DFT results

Task: estimate the SevenNet-l3i5 (machine-learned potential) result for an atomically thin sheet of BiP2V3C6 (remark: doubtful: the cell and its end members may not have kept one structure).
Answer: alloy formation energy referenced to the corresponding BiVC2 and PVC2 sheets -65.23 meV atom⁻¹